Crystal & Functional & Remark & Result \\
\hline
Im-3m chromium(110) on Fm-3m gold(110), fit 3 & r2SCAN+rVV10 & - & W_sep 3.45 J/m^2; shortest interatomic distance across the interface 2.58 Å; V_CPD -0.142 eV \\
Ga0.9375In0.0625N–Ga0.6875Al0.3125N heterointerface on a (0001) GaN substrate & HSE06+SOC & - & conduction-band edge of Ga0.6875Al0.3125N above that of Ga0.9375In0.0625N 0.521 eV; theoretical Eg(In0.0625Ga0.9375N) 2.96 eV; theoretical Eg(Al0.3125Ga0.6875N) 3.80 eV \\
Pnma lanthanum ferrite (100) deposited on Fm-3m ceria(110) & r2SCAN+rVV10 with HSE06 band edges & - & valence-band edge of LaFeO3 above that of CeO2 0.411 eV; conduction-band edge of LaFeO3 above that of CeO2 0.592 eV \\
F-43m SiGe(110) with a Pm-3m MgAg(110) overlayer & r2SCAN+rVV10 with HSE06 band edges & this method failed a lab check: a barrier's change between two metals on one substrate & n-SBH 0.732 eV; p-SBH 0.276 eV \\
single-layer gallium selenide in contact with copper(111) & r2SCAN+rVV10 & - & rigid work of separation 0.658 J/m^2; height of the monolayer above the substrate surface 2.51 Å; contact work function 4.96 eV; shift of the vacuum level caused by the 2D overlayer -0.937 eV \\
Pa-3 CuS2(100) on P63/mmc Mg(0001) & r2SCAN+rVV10 & - & W_sep 1.71 J/m^2; shortest interatomic distance across the interface 2.32 Å; V_CPD 1.40 eV \\
P-6m2 indium monoselenide (0001) on R-3m Ge4As2Te7(0001) & r2SCAN+rVV10 & - & W_sep 0.290 J/m^2; shortest interatomic distance across the interface 3.87 Å; interfacial dipole energy 0.141 eV \\
I-42m Ag2BaGeS4(100) on P63/mmc BaAgP(0001) & r2SCAN+rVV10 & - & W_sep 0.728 J/m^2; shortest interatomic distance across the interface 3.14 Å; interfacial dipole energy 2.60 eV \\
In0.3125Al0.375Ga0.3125As–InP0.8125As0.1875 heterointerface on a (110) InP substrate & HSE06+SOC & - & conduction-band edge of InP0.8125As0.1875 above that of In0.3125Al0.375Ga0.3125As -0.107 eV; valence-band edge of In0.3125Al0.375Ga0.3125As above that of InP0.8125As0.1875 0.176 eV; theoretical Eg(In0.3125Al0.375Ga0.3125As) 1.11 eV; theoretical Eg(InAs0.1875P0.8125) 1.18 eV \\
Pm-3n V3Sn(110) on I23 Bi12GeO20(110) & r2SCAN+rVV10 & - & shortest interatomic distance across the interface 1.78 Å; interfacial dipole energy 0.392 eV \\
R3m molybdenum disulfide (0001) deposited on R-3m AgScO2(0001) & r2SCAN+rVV10 with HSE06 band edges & - & valence-band edge of MoS2 above that of AgScO2 -0.496 eV; conduction-band edge of MoS2 above that of AgScO2 -2.61 eV \\
Pnma Cr3C2(001) on Pna21 BiInO3(100) & r2SCAN+rVV10 with HSE06 band edges & this method failed a lab check: a barrier's change between two metals on one substrate & n-SBH 1.30 eV; p-SBH 2.54 eV \\